Calculated properties

r²SCAN run on rhombohedral La3Rh2 (space group R-3) finished: plasma frequency ω_p = 1.97 eV, square root of the mean-square Fermi velocity = 2.51 ×10⁵ m/s, product of electrical resistivity ρ and carrier mean free path λ = 34.5 ×10⁻¹⁶ Ω m², smallest intraband plasma frequency = 1.85 eV, maximum plasma frequency = 2.18 eV, figure of merit ρλ along the optimal transport axis = 27.9 ×10⁻¹⁶ Ω m²